Pb2AlNbO6 (space group Pmm2) was studied in HSE06, where its formation energy per atom equals -2.15 eV/atom.